DFT results

formula & space group & theory & remark & lowest zone-centre optic mode frequency (negative when imaginary) [cm^-1] \\
\hline
monoclinic Au$_{5}$In$_{2}$ & C2/c, No. 15 & PBEsol & - & 35.20 \\
Mg3Y2Au4 & P-3m1 & PBEsol & - & 28.18 \\
rhombohedral La$_{6}$RhCo & R$\bar{3}$, No. 148 & PBEsol & - & 36.68 \\
monoclinic Ag$_{2}$HgGeSe$_{3}$Te & Cm, No. 8 & PBEsol & - & 16.70 \\
tetragonal MnFe$_{2}$F$_{8}$ & I$\bar{4}$2m, No. 121 & CHGNet 0.3.0 (machine-learned potential) & not the ground state & 13.85 \\
orthorhombic CuBiO$_{3}$ & Pnma, No. 62 & MACE-MPA-0 (machine-learned potential) & - & 47.40 \\
MgPtPdAl & F-43m & MACE-MPA-0 (machine-learned potential) & - & 109.5 \\
orthorhombic YSc$_{4}$Hf & Amm2, No. 38 & SevenNet-l3i5 (machine-learned potential) & - & 64.47 \\
CaYO4 & Cm & PBEsol & - & 138.2 \\
rhombohedral Mg$_{4}$YCu$_{2}$ & R$\bar{3}$m, No. 166 & SevenNet-0 (machine-learned potential) & doubtful: it relaxed to a cell whose proportions differ from the given one's by over 8% & 89.86 \\
Sc4HfRu & P4/mmm & PET-OMAD-S (machine-learned potential) & - & 52.64 \\
monoclinic CaLaCuTe$_{3}$ & P2$_{1}$/m, No. 11 & MACE-MPA-0 (machine-learned potential) & - & 26.11 \\
V3C & Cmcm & PBEsol & - & 201.1 \\
orthorhombic CaIrGa$_{4}$ & Pmma, No. 51 & PET-MAD-S 1.6 (machine-learned potential) & - & 23.24 \\
monoclinic NiAuZn$_{3}$ & P2$_{1}$/m, No. 11 & PBEsol & - & 58.14 \\
rhombohedral NaRhSe$_{2}$ & R$\bar{3}$m, No. 166 & PBEsol & - & 113.2 \\